We ran r2SCAN+U on Ba3EuTa2O9 [No. 164] and found that its mean local plus induced spin moment per Eu atom is 6.99 Bohr magnetons.

We ran DFT-r2SCAN on BaNiRu2O8 [C2/m] and found that its mean local plus induced spin moment per Ni atom is 1.57 Bohr magnetons and its mean local plus induced spin moment per Ru atom is 1.77 Bohr magnetons.

When CuNiFe4O8 [C2/m] is calculated with DFT-r2SCAN, the mean local plus induced spin moment per Cu atom is 0.85 Bohr magnetons and the mean local plus induced spin moment per Ni atom is 1.86 Bohr magnetons.

When RbK2GdTa2O8 [No. 164] is calculated with DFT-r2SCAN, the mean local plus induced spin moment per Gd atom is 7 Bohr magnetons.

When Ni4GeVO8 [No. 119] is calculated with DFT-r2SCAN, the mean local plus induced spin moment per Ni atom is 1.91 Bohr magnetons and the mean local plus induced spin moment per V atom is 0.82 Bohr magnetons.

When CsLuFeSe3 [P21/m] is calculated with r2SCAN+rVV10, the mean local plus induced spin moment per Fe atom is 4 Bohr magnetons.

We ran r2SCAN+U+rVV10 on InCrBr6 [No. 5] and found that its mean local plus induced spin moment per Cr atom is 3 Bohr magnetons.

We ran r2SCAN+rVV10 on AuSb2Xe2F12 [No. 2] and found that its mean local plus induced spin moment per Au atom is 1 Bohr magnetons.

We ran DFT-r2SCAN on RbFe2S3 [No. 63] and found that its mean local plus induced spin moment per Fe atom is 3.72 Bohr magnetons.

We ran DFT-r2SCAN on Y3Fe2Si3 [No. 63] (remark: With all its spins parallel, the crystal lies 53 meV per spin above this order in r2SCAN, which is far less than in the model. So its spins don't follow the model, and none of these values can be relied on) and found that its mean local plus induced spin moment per Fe atom is 1.73 Bohr magnetons.

When Cu2NiGeS4 [No. 5] is calculated with DFT-r2SCAN, the mean local plus induced spin moment per Ni atom is 1.88 Bohr magnetons.

When CeZrMoO6 [No. 102] is calculated with r2SCAN+U, the mean local plus induced spin moment per Mo atom is 2 Bohr magnetons.

We ran r2SCAN+U on Sr2InWO6 [No. 14] and found that its mean local plus induced spin moment per W atom is 1 Bohr magnetons.

When AgFeP2O7 [No. 14] is calculated with r2SCAN+U, the mean local plus induced spin moment per Fe atom is 5 Bohr magnetons.

When Sr3Mn2UO9 [No. 164] is calculated with DFT-r2SCAN, the mean local plus induced spin moment per Mn atom is 3.99 Bohr magnetons.

When Ba3FeSbO7 [I4mm] is calculated with DFT-r2SCAN, the mean local plus induced spin moment per Fe atom is 4.75 Bohr magnetons.

When Ba2Cu(AsO4)2 [No. 2] is calculated with r2SCAN+U, the mean local plus induced spin moment per Cu atom is 1 Bohr magnetons.

We ran DFT-r2SCAN on MnGeO3 [Pmma] and found that its mean local plus induced spin moment per Mn atom is 4.86 Bohr magnetons.

When C10H8CuN2O6PV [No. 2] is calculated with r2SCAN+rVV10, the mean local plus induced spin moment per Cu atom is 1 Bohr magnetons.

When RbKAgF6 [No. 8] is calculated with DFT-r2SCAN, the mean local plus induced spin moment per Ag atom is 1 Bohr magnetons.

When NaAc3Mn2O9 [No. 164] is calculated with r2SCAN+U, the mean local plus induced spin moment per Mn atom is 3 Bohr magnetons.

We ran DFT-r2SCAN on LiGdS2 [No. 166] and found that its mean local plus induced spin moment per Gd atom is 7 Bohr magnetons.

When MnPaSi2O8 [No. 119] is calculated with DFT-r2SCAN, the mean local plus induced spin moment per Mn atom is 3.99 Bohr magnetons.

We ran DFT-r2SCAN on AuCrSnS3 [No. 63] and found that its mean local plus induced spin moment per Cr atom is 3 Bohr magnetons.